## CaGe (space group Cmcm)
DFT-r2SCAN results
wavenumber of the lowest-lying optical phonon at the Brillouin zone centre (negative if imaginary): 90.47 cm⁻¹

## KNaHfF6 (space group P312)
DFT-HSE06 results
wavenumber of the lowest-lying optical phonon at the Brillouin zone centre (negative if imaginary): 77.11 cm⁻¹

## ClF$_2$Na$_3$ (space group P-3m1)
SOGGA11 results
wavenumber of the lowest-lying optical phonon at the Brillouin zone centre (negative if imaginary): 75.53 cm⁻¹
orientationally averaged electronic relative permittivity ε$_r$,∞: 1.855
n$_{avg}$ (long-wavelength limit, mean over directions): 1.362
double refraction (n$_e$ − n$_o$): -0.019

## AgBiIn$_2$Sn (space group P3m1)
DFT-r2SCAN results
wavenumber of the lowest-lying optical phonon at the Brillouin zone centre (negative if imaginary): 53.62 cm⁻¹

## ZrTiNi2Ge4 (space group P4mm)
MACE-MPA-0 (machine-learned potential) results
wavenumber of the lowest-lying optical phonon at the Brillouin zone centre (negative if imaginary): 87.04 cm⁻¹

## BeHg4Se5 (space group I-4), +1% biaxial strain in the (001) plane
PET-OMAD-S (machine-learned potential) results
wavenumber of the lowest-lying optical phonon at the Brillouin zone centre (negative if imaginary): 24.42 cm⁻¹

## ScIr2Ga4 (space group R-3m)
DFT-PBEsol results
wavenumber of the lowest-lying optical phonon at the Brillouin zone centre (negative if imaginary): 70.76 cm⁻¹
phonon-limited in-plane resistivity ρ$_{ab}$ at 300 K: 18.03 μΩ·cm
ρ$_c$ (phonon-limited, 300 K): 45.33 μΩ·cm
electron-phonon coupling constant λ: 0.621
electron mean free path at 300 K: 5.175 nm

## BaCaPdCd (space group R3m)
DFT-r2SCAN results
wavenumber of the lowest-lying optical phonon at the Brillouin zone centre (negative if imaginary): 60.29 cm⁻¹

## Au$_2$Y$_2$Zn (space group Cmmm)
DFT-r2SCAN results
wavenumber of the lowest-lying optical phonon at the Brillouin zone centre (negative if imaginary): 56.38 cm⁻¹

## AuF$_2$ (space group Cmce), -2% uniaxial strain along [001]
r2SCAN+D3(BJ) results
wavenumber of the lowest-lying optical phonon at the Brillouin zone centre (negative if imaginary): -129.5 cm⁻¹

## tetragonal C$_2$Sr, -1.2% biaxial strain in the (110) plane
DFT-PBEsol results
wavenumber of the lowest-lying optical phonon at the Brillouin zone centre (negative if imaginary): 186.6 cm⁻¹

## HgMg$_3$Se$_3$Te (space group P3m1)
DFT-HSE06 results
wavenumber of the lowest-lying optical phonon at the Brillouin zone centre (negative if imaginary): 26.25 cm⁻¹

## PtTa$_2$ (space group I4/mcm)
EAM (force field) results
wavenumber of the lowest-lying optical phonon at the Brillouin zone centre (negative if imaginary): 51.55 cm⁻¹

## B6P2AsSb3 (space group P3m1)
DFT-PBEsol results
wavenumber of the lowest-lying optical phonon at the Brillouin zone centre (negative if imaginary): 65.68 cm⁻¹
lattice thermal conductivity at 300 K, averaged over x, y and z: 115.0 W/m·K
lattice thermal conductivity perpendicular to the c axis at 300 K: 153.4 W/m·K
orientation-averaged phonon thermal conductivity at 300 K for isotopically pure material: 135.4 W/m·K

## Fe5NiGa2 (space group I4/mmm), -2% biaxial strain in the (100) plane
DFT-r2SCAN results
wavenumber of the lowest-lying optical phonon at the Brillouin zone centre (negative if imaginary): 104.6 cm⁻¹

## Ti3S2Se3Te (space group P3m1)
rVV10 results
wavenumber of the lowest-lying optical phonon at the Brillouin zone centre (negative if imaginary): 23.08 cm⁻¹